## P21/c monoclinic phase of Hf0.5Zr0.5O2 with C dopants at 3.12% of anion sites and charge-neutralizing O vacancies at 3.12% of sites, fully relaxed, single Hf16Zr16C2O60 SQS
r2SCAN+rVV10 results
mean Born effective charge of Hf: 5.17 e
mean Born effective charge of Zr: 5.11 e
mean Born effective charge of O: -2.62 e
mean Born effective charge of C: -3.47 e

## tetragonal (P42/nmc) HfO2 with C on 3.12% of the anion sites and compensating vacancies on 3.12% of the O sites, stress-free, Hf32C2O60 cell
r2SCAN+rVV10 results
remark: the tetragonal cell is distorted, and is tetragonal only on average
mean Born effective charge of Hf: 5.19 e
mean Born effective charge of O: -2.65 e
mean Born effective charge of C: -3.45 e